Computed values

Q: What does PBEsol give for orthorhombic Rh2CuTi3 (Cmmm)?
A: The bulk modulus B0 is 188 GPa.

Q: What does HSE06 give for monoclinic Ge3S5Se (Cm) (+1% (001) biaxial strain)?
A: The calculated smallest direct gap is 1.011 eV.

Q: What does HSE06 give for geikielite (MgTiO3) (R-3) (-1.5% axial strain in the [0001] direction)?
A: The calculated Eg is 5.3 eV.
Experiment gives unstrained MgTiO3 (geikielite, R-3) a band gap of 3.7 eV.

Q: What does BEEF-vdW give for Hg4Se2STe (Amm2)?
A: The largest normal-mode wavenumber at the simulation cell's Brillouin-zone center is 202.1 cm-1 and the energy of mixing ΔE_mix (reference states: Hg4S3Te and Hg4Se3Te, both in space group Amm2) is 4.202 meV/atom.